DFT results

With PBEsol ΔSCF on r2SCAN+rVV10 geometries, we obtain for a Cl atom (bonded to Si of the surface) of the adsorbed product of the step SiCl3* → SiCl2* + Cl* (earlier: Si2Cl6 dissociates at its bond to SiCl3; SiCl3 = trichlorosilyl) on bare β-Si3N4(0001) (coverage 0.67 per nm²) (remark: its lab check passed, but had no case like this; the surface is metastable, as it has a lower form; the product may have lower forms) an EB(Cl 2p3/2) (adsorbate-free surface E_vac = 0, calibrated to one experimental line) of 204.41 eV.
Calculations on a Cl atom (in Cl5W; bonded to W; Cl-W 2.26 Å; one of 2 alike) of reacted WCl6 (split into Cl5W (on Hf and O) and Cl (on Hf)) on bare, unpassivated (-111) surface of the monoclinic polymorph of HfO2 (0.76 nm⁻² coverage) with r2SCAN ΔSCF on r2SCAN+rVV10 geometries (remark: its lab check passed, but had no case like this; other products may be lower; less sure, as electrons probably drifted into a level that the hole pulls down) yield an EB(Cl 2p3/2) (adsorbate-free surface E_vac = 0, calibrated to one experimental line) of 204.54 eV.